First-principles data

According to DFT-r2SCAN, Na2Sb4O7 (C2/c) has a highest polar longitudinal frequency of 728 cm-1.
According to DFT-r2SCAN, Cu3Ta7O19 (P6_3/m, hexagonal) has a highest polar longitudinal frequency of 997 cm-1.
At the DFT-r2SCAN level, ZrIrSb (F-43m, cubic) shows a highest polar longitudinal frequency of 225 cm-1.
At the r²SCAN+U and HSE06 level, SrMgFe(PO4)2 (P-1, triclinic) shows a highest polar longitudinal frequency of 1170 cm-1.